Calculated properties

[DFT-PBEsol] Sc3Te2S2 [C2/m], (010) facet, 9.4 Å slab: surface energy per unit area = 0.8 J m-2
[DFT-HSE06] intermetallic HfPdCu [I4mm], (110) facet, 14.3 Å slab (remark: doubtful: it includes the strain energy of another functional's geometry): surface energy per unit area = 1.7 J m-2